{"compound": "CuBS2", "space_group": "I-42d", "system": "+4.5% uniaxial strain along [001]", "method": "PBEsol+D3", "strain-induced change in total energy [meV per atom]": 10.01, "uniaxial stress σ (positive in tension) [GPa]": 5.395}
{"compound": "BeCu2BrCl3", "space_group": "Cm", "system": "-2.4% biaxial strain in the (010) plane", "method": "PBEsol", "strain-induced change in total energy [meV per atom]": 4.046, "mean biaxial stress (tension positive) [GPa]": -1.349}
{"compound": "MgB2GeO6", "space_group": "R-3", "system": "+4.5% biaxial strain in the (11-20) plane, other dimensions held", "method": "r2SCAN+rVV10", "strain-induced change in total energy [meV per atom]": 38.68, "mean biaxial stress (tension positive) [GPa]": 14.16}
{"compound": "Na3TeF", "space_group": "Pm-3m", "system": "+1.2% uniaxial strain along [111]", "method": "r2SCAN", "strain-induced change in total energy [meV per atom]": 0.506, "uniaxial stress σ (positive in tension) [GPa]": 0.661}
{"compound": "ScInW2N6", "space_group": "Pm", "system": "-3% biaxial strain in the (100) plane, other dimensions held", "method": "r2SCAN", "strain-induced change in total energy [meV per atom]": 27.71, "mean biaxial stress (tension positive) [GPa]": -11.04}
{"compound": "YbHgSn", "space_group": "P63mc", "system": "+2% biaxial strain in the (0001) plane", "method": "r2SCAN", "strain-induced change in total energy [meV per atom]": 7.969, "mean biaxial stress (tension positive) [GPa]": 2.403}
{"compound": "nine-layer rhombohedral BaRuO3", "system": "+0.8% uniaxial strain along [0001]", "method": "PET-MAD-S 1.6 (machine-learned potential)", "strain-induced change in total energy [meV per atom]": 0.490, "uniaxial stress σ (positive in tension) [GPa]": 1.400}
{"compound": "fluorite CaF2", "system": "-2.25% uniaxial strain along [111]", "method": "PBEsol", "strain-induced change in total energy [meV per atom]": 2.206, "uniaxial stress σ (positive in tension) [GPa]": -2.110}
{"compound": "GaAlB2N4", "space_group": "Amm2", "system": "+1.6% biaxial strain in the (001) plane, other dimensions held", "method": "PBEsol", "strain-induced change in total energy [meV per atom]": 7.297, "mean biaxial stress (tension positive) [GPa]": 8.934}
{"compound": "Sr3Bi2Se6", "space_group": "R-3m", "system": "-1.5% uniaxial strain along [1-100]", "method": "r2SCAN+D3(BJ)", "strain-induced change in total energy [meV per atom]": 1.300, "uniaxial stress σ (positive in tension) [GPa]": -0.925}
{"compound": "orthorhombic tridymite (SiO2)", "space_group": "C2221", "system": "-0.5% biaxial strain in the (001) plane", "method": "PET-OMat-S (machine-learned potential)", "strain-induced change in total energy [meV per atom]": 0.186, "mean biaxial stress (tension positive) [GPa]": -0.374}
{"compound": "Rb2Li2ThO4", "space_group": "C2/m", "system": "+0.75% biaxial strain in the (010) plane", "method": "r2SCAN", "strain-induced change in total energy [meV per atom]": 0.724, "mean biaxial stress (tension positive) [GPa]": 0.940}
{"compound": "SbRh3", "space_group": "Pm-3m", "system": "+2.4% biaxial strain in the (001) plane, other dimensions held", "method": "PET-OMat-S (machine-learned potential)", "strain-induced change in total energy [meV per atom]": 22.81, "mean biaxial stress (tension positive) [GPa]": 9.454}
{"compound": "LiRuF6", "space_group": "P312", "system": "+2.4% biaxial strain in the (0001) plane", "method": "SevenNet-l3i5+D3(BJ) (machine-learned potential)", "strain-induced change in total energy [meV per atom]": 2.358, "mean biaxial stress (tension positive) [GPa]": 1.235}
{"compound": "Mg2TiO4", "space_group": "P-3m1", "system": "+4.5% shear strain between [1-100] and [0001]", "method": "PBEsol", "strain-induced change in total energy [meV per atom]": 2.919, "stress in shear [GPa]": 1.877}
{"compound": "Mg2Zn3SSe4", "space_group": "R3m", "system": "+1.6% biaxial strain in the (10-10) plane", "method": "r2SCAN", "strain-induced change in total energy [meV per atom]": 3.816, "mean biaxial stress (tension positive) [GPa]": 1.614}
{"compound": "wurtzite InN", "space_group": "P63mc", "system": "+3.6% shear strain between [1-100] and [11-20]", "method": "vdW-DF2", "strain-induced change in total energy [meV per atom]": 3.574, "stress in shear [GPa]": 1.834}
{"compound": "Mg6TiO8", "space_group": "Fm-3m", "system": "-1.5% uniaxial strain along [001]", "method": "PBEsol", "strain-induced change in total energy [meV per atom]": 1.645, "uniaxial stress σ (positive in tension) [GPa]": -3.358}
{"compound": "rutile SnO2", "system": "+3% shear strain between [001] and [110]", "method": "AM05", "strain-induced change in total energy [meV per atom]": 3.126, "stress in shear [GPa]": 2.723}
{"compound": "perovskite KTaO3", "system": "-1% uniaxial strain along [111]", "method": "rev-vdW-DF2", "strain-induced change in total energy [meV per atom]": 1.078, "uniaxial stress σ (positive in tension) [GPa]": -2.721}
{"compound": "In2TiF6", "space_group": "C2/m", "system": "+1.5% shear strain between [001] and [010]", "method": "PBEsol", "strain-induced change in total energy [meV per atom]": 0.037, "stress in shear [GPa]": 0.045}
{"compound": "Mg2CdSe2Te", "space_group": "Cmc21", "system": "-3% uniaxial strain along [100]", "method": "PBEsol", "strain-induced change in total energy [meV per atom]": 3.329, "uniaxial stress σ (positive in tension) [GPa]": -1.247}
{"compound": "Bi3S3O2", "space_group": "I4/mmm", "system": "-1.5% uniaxial strain along [100]", "method": "PET-OMAD-S+D3(BJ) (machine-learned potential)", "strain-induced change in total energy [meV per atom]": 1.032, "uniaxial stress σ (positive in tension) [GPa]": -1.181}
{"compound": "Fe2Co3Ge", "space_group": "P-3m1", "system": "-2% uniaxial strain along [0001]", "method": "MACE-MPA-0 (machine-learned potential)", "strain-induced change in total energy [meV per atom]": 5.172, "uniaxial stress σ (positive in tension) [GPa]": -7.238}
{"compound": "double perovskite Ba2ScSbO6", "system": "+2.25% biaxial strain in the (001) plane, other dimensions held", "method": "SCAN", "strain-induced change in total energy [meV per atom]": 14.72, "mean biaxial stress (tension positive) [GPa]": 7.464}
{"compound": "CsInBr2", "space_group": "R-3m", "system": "+0.75% biaxial strain in the (0001) plane", "method": "LAK", "strain-induced change in total energy [meV per atom]": 0.204, "mean biaxial stress (tension positive) [GPa]": 0.128}
{"compound": "rhombohedral BN", "system": "+2% uniaxial strain along [11-20], other dimensions held", "method": "GFN1-xTB (tight binding)", "strain-induced change in total energy [meV per atom]": 9.303, "uniaxial stress σ (positive in tension) [GPa]": 15.81}
{"compound": "CuAu-ordered CuInSe2", "system": "+3% biaxial strain in the (001) plane", "method": "PET-OMAD-S+D3(BJ) (machine-learned potential)", "strain-induced change in total energy [meV per atom]": 6.910, "mean biaxial stress (tension positive) [GPa]": 1.582}
{"compound": "Rb2CaThO4", "space_group": "P2/m", "system": "+3.6% biaxial strain in the (010) plane", "method": "r2SCAN+D4+SOC", "strain-induced change in total energy [meV per atom]": 19.92, "mean biaxial stress (tension positive) [GPa]": 4.579}
{"compound": "wurtzite CdSe", "space_group": "P63mc", "system": "+1.5% uniaxial strain along [11-20], other dimensions held", "method": "PBEsol", "strain-induced change in total energy [meV per atom]": 1.422, "uniaxial stress σ (positive in tension) [GPa]": 1.071}
{"compound": "SnGeSe4", "space_group": "C2/m", "system": "+1.5% biaxial strain in the (100) plane", "method": "optB88-vdW", "strain-induced change in total energy [meV per atom]": 3.052, "mean biaxial stress (tension positive) [GPa]": 1.141}
{"compound": "Ga3Al2N4P", "space_group": "Cm", "system": "-2% biaxial strain in the (010) plane", "method": "r2SCAN", "strain-induced change in total energy [meV per atom]": 11.71, "mean biaxial stress (tension positive) [GPa]": -7.702}